{"compound": "BaPdPtSn", "space_group": "R3m", "method": "DFT-r2SCAN", "C11 [GPa]": 134, "C12 [GPa]": 64.7, "C13 [GPa]": 33.0, "C33 [GPa]": 86.4, "C44 [GPa]": 15.2, "C14 [GPa]": -2.3}